Calculated properties

Task: estimate the DFT-HSE06 result for a Ca-on-Ga substitution in ordered Ga₀.₈₇₅Al₀.₁₂₅As (F-43m) (ordered-alloy host, Wyckoff position 24g, coordinated by 4 As atoms (mean bond length 2.46 Å)).
Answer: nearest-neighbor Ca-As distance (charge state 0) 2.73 angstrom, magnitude of the Ca displacement from its lattice site for defect charge 0 0.53 angstrom, nearest-neighbor Ca-As distance (charge state -1) 2.70 angstrom and magnitude of the Ca displacement from its lattice site for defect charge -1 0.08 angstrom